L12 TiAl3 (Pm-3m), -2% uniaxial strain along [110] by EAM (force field) => strain energy 3.641 meV per atom, σ (uniaxial, tension positive) -3.647 GPa
ilmenite CdSnO3 (R-3), +1.2% uniaxial strain along [1-100] by DFT (r2SCAN) => strain energy 1.028 meV per atom, σ (uniaxial, tension positive) 2.109 GPa
Pb3CdSe2Te2 (R-3m), -0.75% biaxial strain in the (11-20) plane by PET-MAD-S 1.6 (machine-learned potential) => strain energy 0.575 meV per atom, half-trace of the in-plane stress tensor (compression negative) -0.418 GPa
Sc2O3 (Pbca, No. 61), +3.6% (100) biaxial strain by DFT (r2SCAN) (remark: doubtful: two programs disagree under PBEsol) => strain energy 27.30 meV per atom